Within HSE06, the (010) surface of LiCrGe2O6 (space group C2/c) (8.5 Å film) is found to have an ionization potential of 6.81 eV.
the (010) Y2SSe2 surface (space group Immm, orthorhombic) (t_film = 8.4 Å) was studied in r²SCAN, where its ionization potential equals 5.56 eV.
Within HSEsol, neutral V_Se (next to 1 Ga and 2 In) in a sheet of InGa3Se3S (32-atom simulation cell) (remark: doubtful) is found to have an ionization potential of 5.94 eV.
Within PBEsol, the (001) RbBeF3 surface (space group P2_12_12_1, orthorhombic) (t_film = 18.8 Å) is found to have an ionization potential of 7.36 eV.
Within HSE06, the (010) Na2Cu2ZrS4 surface (space group C2/m, monoclinic) (t_film = 5.5 Å) is found to have an ionization potential of 4.46 eV.
Within HSE06, the (100) Fr2MoOCl5 surface (space group I4mm, tetragonal) (t_film = 14.5 Å) is found to have an ionization potential of 6.70 eV.
the (110) Rb2PdF3Br surface (space group Amm2, orthorhombic) (t_film = 5.4 Å) was studied in PBEsol (remark: doubtful: the cells may differ in a second way, such as a distortion that only some of them made, so their differences needn't come from the stated change), where its ionization potential equals 4.84 eV.
the (100) CaHfV2O8 surface (space group I-4m2, tetragonal) (t_film = 7.0 Å) was studied in PBEsol, where its ionization potential equals 7.52 eV.
Within PBEsol, the (010) surface of M-type GdTaO4 (space group C2/c) (11.0 Å film) is found to have an ionization potential of 7.02 eV.
A 2D form of SnTeS4 (space group C2/m, monoclinic) (2L) was studied in SG4, where its ionization potential equals 5.73 eV.
the (010) InGa4AlSb6 surface (space group Cm, monoclinic) (t_film = 6.5 Å) was studied in HISS+SOC, where its ionization potential equals 5.48 eV.
The (010) surface of Bi2Te2Se (space group P21/m) (6.5 Å film) was studied in TM (remark: doubtful: the cell's symmetry or starting geometry may have kept it from a lower structure), where its ionization potential equals 4.96 eV.
Within r2SCAN+rVV10, a 2D form of TaMoSe3Te (space group Cm, monoclinic) (1 monolayer) is found to have an ionization potential of 5.39 eV.
Within rev-vdW-DF2, a 2D form of Mo5Se9Te (space group Cm, monoclinic) (2L) (remark: doubtful) is found to have an ionization potential of 5.49 eV.
A (100) film of PtSiS (about 9 Å thick, with Te for the outermost S) was studied in r²SCAN, where its ionization potential equals 5.05 eV.
A sheet of Zr3TiS8 (space group R-3m) (3 layers) was studied in rVV10, where its ionization potential equals 6.43 eV.